Relaxed structures from a DFT study of these cases:
- bulk polar (Pca21) ZrO2; stress-free
- bulk bcc Mo; stress-free
- a shorted capacitor of polar (Pca21) ZrO2 (001) between Mo(110) electrodes; 10 cation planes thick, bcc Mo strained to fit the film, abrupt single-domain model

They can include metastable forms, forms that only their symmetry keeps from distorting, and reference structures, such as a clean host or a free molecule. Many lattices were held, and may come from another functional. Learned potentials proposed many of the starting structures, and made any amorphous part.

A periodic stack of film and electrode (55 Mo, 120 O and 60 Zr atoms), relaxed in r2SCAN+rVV10 with its third lattice vector free:
235
Lattice="5.2694 0 0 0 15.1772 0 0.5485 -1.9659 36.7855" pbc="T T T"
Zr 5.154 5.023 0.032
O 0.835 1.581 0.56
O 3.433 6.018 0.642
O 3.426 11.078 0.654
O 0.802 11.671 0.718
O 3.514 0.978 0.792
O 0.865 6.612 0.801
O 1.475 3.96 1.075
O 4.045 8.613 1.132
O 1.418 9.097 1.148
O 4.097 3.613 1.186
O 4.044 13.67 1.164
O 1.415 14.162 1.169
Zr 0.188 2.544 2.418
Zr 2.789 4.991 2.446
Zr 2.811 10.062 2.441
Zr 2.831 -0.125 2.493
Zr 0.181 7.688 2.481
Zr 0.185 12.719 2.46
O 4.599 0.909 3.229
O 1.956 1.587 3.162
O 4.564 5.983 3.168
O 1.938 6.655 3.236
O 4.589 11.032 3.186
O 1.96 11.731 3.205
O 3.844 3.614 3.7
O 1.206 3.952 3.659
O 3.864 8.675 3.708
O 1.241 9.046 3.717
O 3.89 13.706 3.738
O 1.249 14.089 3.734
Zr 5.142 -0.1 5.031
Zr 2.505 2.601 4.984
Zr 5.129 4.966 4.977
Zr 2.5 7.672 5.014
Zr 5.13 10.031 5.008
Zr 2.499 12.722 5.026
O 3.363 0.906 5.722
O 0.738 1.604 5.72
O 3.371 5.968 5.716
O 0.723 6.667 5.714
O 3.362 11.022 5.725
O 0.725 11.731 5.725
O 1.449 3.98 6.236
O 4.084 3.593 6.25
O 4.077 8.656 6.266
O 1.439 9.041 6.268
O 4.075 13.711 6.284
O 1.443 14.096 6.283
Zr 0.194 2.609 7.537
Zr 2.828 4.965 7.534
Zr 0.189 7.66 7.545
Zr 2.827 -0.091 7.559
Zr 2.824 10.021 7.553
Zr 0.19 12.723 7.563
O 1.967 6.67 8.242
O 4.602 0.906 8.259
O 1.962 1.61 8.262
O 4.598 5.957 8.251
O 4.6 11.016 8.256
O 1.968 11.732 8.256
O 3.887 3.59 8.803
O 1.252 3.979 8.8
O 3.886 8.648 8.811
O 1.251 9.035 8.81
O 3.888 13.714 8.824
O 1.253 14.098 8.822
Zr 5.14 -0.094 10.097
Zr 2.505 2.61 10.087
Zr 5.135 4.963 10.085
Zr 2.5 7.661 10.087
Zr 5.136 10.018 10.091
Zr 2.502 12.723 10.097
O 3.367 0.906 10.805
O 0.738 1.605 10.811
O 3.357 5.95 10.782
O 0.721 6.673 10.779
O 3.358 11.012 10.787
O 0.722 11.733 10.788
O 4.078 3.589 11.354
O 1.443 3.976 11.354
O 4.071 8.646 11.353
O 1.437 9.036 11.351
O 4.077 13.713 11.364
O 1.442 14.096 11.362
Zr 2.825 -0.096 12.636
Zr 0.196 2.612 12.635
Zr 2.83 4.966 12.632
Zr 0.191 7.663 12.629
Zr 2.824 10.016 12.63
Zr 0.192 12.718 12.634
O 4.613 5.941 13.308
O 1.975 6.682 13.308
O 4.603 11.008 13.316
O 1.974 11.738 13.318
O 4.595 0.91 13.358
O 1.958 1.597 13.373
O 3.889 3.586 13.901
O 1.256 3.975 13.903
O 3.888 8.644 13.895
O 1.252 9.043 13.893
O 3.885 13.714 13.907
O 1.253 14.096 13.902
Zr 5.145 -0.096 15.169
Zr 2.511 2.616 15.187
Zr 5.13 4.97 15.174
Zr 2.485 7.669 15.171
Zr 5.122 10.019 15.17
Zr 2.494 12.715 15.172
O 3.327 5.93 15.815
O 0.694 6.703 15.82
O 3.335 10.999 15.837
O 0.692 11.76 15.828
O 3.399 0.923 15.936
O 0.75 1.587 15.937
O 4.079 3.585 16.449
O 1.438 3.98 16.441
O 4.047 8.643 16.436
O 1.412 9.058 16.435
O 4.081 13.725 16.449
O 1.443 14.103 16.453
Zr 2.832 -0.108 17.711
Zr 5.485 2.62 17.727
Zr 2.831 4.998 17.705
Zr 5.46 7.683 17.709
Zr 2.823 10.011 17.713
Zr 5.46 12.708 17.707
O 4.656 5.903 18.284
O 2.003 6.744 18.295
O 4.62 10.978 18.32
O 1.995 11.786 18.311
O 1.982 1.603 18.445
O 4.54 0.978 18.636
O 3.94 3.596 18.987
O 1.303 3.975 18.973
O 3.893 8.622 18.983
O 1.258 9.081 18.984
O 3.898 13.715 18.993
O 1.266 14.123 19.014
Zr 2.598 2.613 20.233
Zr 5.11 5.016 20.209
Zr 2.439 12.652 20.237
Zr 5.13 -0.176 20.282
Zr 2.428 7.714 20.253
Zr 5.067 10.023 20.251
O 3.253 5.911 20.693
O 0.626 6.761 20.711
O 3.228 10.909 20.753
O 0.607 11.793 20.792
O 1.069 1.4 20.979
O 1.404 3.891 21.426
O 3.824 1.162 21.49
O 3.934 13.717 21.508
O 1.367 -1.156 21.646
O 4.038 3.684 21.599
O 3.937 8.604 21.56
O 1.251 9.115 21.568
Zr 5.476 2.498 22.543
Zr 2.73 5.085 22.681
Zr 2.78 -0.174 22.805
Zr 5.391 7.682 22.764
Zr 2.783 9.868 22.824
Zr 5.337 12.752 22.818
O 2.039 6.954 23.027
O 4.631 5.836 23.104
O 4.134 11.238 23.228
O 1.75 1.416 23.594
O 1.48 11.382 23.595
O 1.167 4 23.883
Mo 0.733 0.234 25.21
Mo 4.762 5.816 25.182
Mo 2.064 7.317 25.15
Mo 3.733 -1.078 25.304
Mo 3.087 1.719 25.313
Mo 4.375 8.588 25.339
Mo 1.454 9.966 25.298
Mo 4.047 11.351 25.334
Mo 1.346 12.752 25.294
Mo 5.317 3.045 25.464
Mo 2.49 4.451 25.471
Mo 2.11 -0.355 27.435
Mo 1.092 5.175 27.448
Mo 3.502 6.529 27.444
Mo 0.634 7.863 27.402
Mo 3.011 9.271 27.433
Mo 5.445 10.669 27.425
Mo 2.581 12.045 27.426
Mo 5.007 13.421 27.446
Mo 4.511 0.974 27.455
Mo 1.608 2.349 27.488
Mo 3.994 3.76 27.492
Mo 3.521 -1.079 29.628
Mo 0.65 0.287 29.632
Mo 3.06 1.679 29.637
Mo 5.451 3.064 29.633
Mo 4.93 5.833 29.641
Mo 2.079 7.211 29.597
Mo 4.482 8.589 29.605
Mo 1.596 9.945 29.588
Mo 4.001 11.346 29.6
Mo 1.14 12.736 29.595
Mo 2.539 4.465 29.665
Mo 2.084 -0.38 31.821
Mo 4.478 0.948 31.84
Mo 1.581 2.333 31.798
Mo 3.973 3.726 31.829
Mo 1.139 5.178 31.838
Mo 3.514 6.533 31.827
Mo 0.623 7.888 31.833
Mo 3.026 9.254 31.755
Mo 5.465 10.654 31.755
Mo 2.573 12.007 31.757
Mo 4.944 13.417 31.8
Mo 2.66 4.396 33.835
Mo 3.976 11.236 33.79
Mo 1.223 12.749 33.799
Mo 5.493 3.056 33.886
Mo 4.44 8.669 33.881
Mo 3.556 -1.178 34.043
Mo 2.984 1.552 33.986
Mo 2.082 7.391 34.011
Mo 1.529 9.94 34.002
Mo 5.748 0.15 34.066
Mo 4.929 5.715 34.054
O 1.906 3.016 35.233
O 4.705 1.732 35.365
O 3.944 7.234 35.368
O 1.279 11.515 35.506
O 3.86 12.401 35.54
O 1.204 6.378 35.578
Zr 3.018 5.719 36.71
Zr 5.654 8.079 36.719
Zr 2.998 10.795 36.715
Zr 5.641 13.087 36.664
Zr 3.162 0.568 36.763
